DFT results

| Compound | Space group | Case | Functional | Calculated smallest direct gap [eV] |
|---|---|---|---|---|
| rhombohedral Al5P4Sb | R3m | (0001) plane strained biaxially by +1% | DFT-HSE06 | 1.362 |